Calculated properties

Task: estimate the GGA-PBEsol result for Ag_i (q = 0) in Ba2AgZn4Al3 [P-4m2] (40-atom simulation cell, with respect to the elemental phases).
Answer: formation energy 0.91 eV

Task: estimate the HSE result for Pb_Bi (5-fold site) in Ba2SrPd4Bi3 [C222] (sublattice concentration 1/9).
Answer: density of states within about 0.4 eV of the Fermi level 0.368 states/eV per atom